Task: estimate the r2SCAN meta-GGA result for the Zn_Si defect in trinickel silicide (Ni₃Si) [Pm3̄m].
Answer: Bader charge of Zn 0.33 e, magnetic moment of Zn 0.02 μB, relaxation volume 2.3 Å³ and shortest Zn-Ni distance 2.49 Å

Task: estimate the r2SCAN on r2SCAN+rVV10 geometries result for a surface Zn atom (bonded to 4 O; 1.3 Å below the adsorbate-free surface's top heavy atom) beside intact adsorbed SiH4 on hydroxylated (0001) slab of wurtzite ZnO (bridging OH: 5.6 nm⁻²) (surface concentration Γ = 0.92 nm⁻²) (remark: the slab has an unscreened polarization field; at best metastable, as a reacted form is lower; a bond of the surface opens).
Answer: Bader charge of Zn (ground state) 1.29 e and Bader charge of Zn (with the core hole, counting its charge) 1.88 e

Task: estimate the r2SCAN meta-GGA result for vacancy-assisted Zn migration in rhenium (Re) [P6₃/mmc] (Re-site substitutional–vacancy pair, vacancy also on the Re site).
Answer: Bader charge of Zn (at the transition state) 0.07 e, magnetic moment of Zn (at the transition state) 0 μB, relaxation volume (at the transition state) -4.5 Å³ and shortest Zn-Re distance (at the transition state) 2.57 Å

Q: What does r2SCAN meta-GGA give for the Hᵢ defect in zincblende zinc(II) sulfide (charge -1, atom: Zn with 1 H at 1.78 Å, 4 S at 2.35 to 2.67 Å and 1 Zn at 2.99 Å, 1.8 Å from the defect)?
A: The Bader charge of Zn (ground state) is 0.95 e and the change in the Bader charge of Zn (from the perfect crystal) is 0.01 e.

Task: estimate the r2SCAN on r2SCAN+rVV10 geometries result for a Zn atom (bonded to 5 O and Sn of the surface) of the adsorbed product of the step O-H* + O-ZnEt* → (O)2Zn* + C2H6 (earlier: ZnEt2 binds at O-H and loses Et as C2H6) on hydroxylated rutile SnO₂(110) with 4.7 terminal and 4.7 bridging OH per nm² (surface concentration Γ = 0.78 nm⁻²) (remark: the product may have lower forms).
Answer: Bader charge of Zn (ground state) 1.36 e, Bader charge of Zn (with the core hole, counting its charge) 1.93 e and adsorbate's gain of Bader electrons with the core hole (which overstates the charge transfer) 0.43

Q: What does r2SCAN meta-GGA give for Zn migration by the vacancy mechanism in HfC [Fm-3m] (on C's site, paired with a vacancy of C)?
A: The Bader charge of Zn (at the transition state) is -0.65 e, the magnetic moment of Zn (at the transition state) is 0.01 μB, the relaxation volume (at the transition state) is 18.9 Å³, the shortest Zn-C distance (at the transition state) is 2.01 Å and the shortest Zn-Hf distance (at the transition state) is 2.50 Å.

Q: What does r2SCAN+rVV10 give for Zn adatom on freestanding 1T-PtSe₂ (monolayer) with an isolated Pt vacancy (landing site for approach from below)?
A: The Bader charge of Zn is 0.77 e, the Hirshfeld moment of Zn is 0.00 μB, the net spin moment is 0.0 μB and the shortest Zn-Se distance is 2.34 Å.

Task: estimate the r2SCAN meta-GGA result for an excess Zn atom in non-crystalline SrTiO₃ (charge state +2, averaged over cells) (remark: a learned potential made the glass).
Answer: Bader charge of Zn (at the start of migration) 1.27 e, net spin moment (at the start of migration) 0.0 μB, distance from Zn to its nearest atom (at the start of migration) 1.94 Å and strain energy of the glass (at the start of migration) 2.54 eV

Q: What does r2SCAN meta-GGA give for an excess Zn atom in non-crystalline Y₂O₃ (net charge 0, mean of per-cell minimum-energy sites) (remark: a learned potential made the glass)?
A: The Bader charge of Zn is 0.12 e and the net spin moment is 0.0 μB.

Q: What does r2SCAN meta-GGA give for the Zn_Ga–Si_Ga pair in gallium(III) arsenide (GaAs) (charge 0, atom: Zn with 4 As at 2.43 to 2.48 Å, part of the defect)?
A: The Bader charge of Zn (ground state) is 0.56 e.